Q: What does r2SCAN give for cubic LaSc(BH₄)₆ [Fm3̄, No. 202] (species: H2, floor: H2 0.35)?
A: The mean energy to give off all its H2 is 0.34 eV per molecule and the mass that it can give off as H2 is 8.86 %.

Task: estimate the r2SCAN result for monoclinic Li₅(B₂H₇)₂(BH₄)₃ [P2₁/c, No. 14] (species: H2, start: crystal) (remark: the crystal is unstable).
Answer: mean energy to give off all its H2 0.61 eV per molecule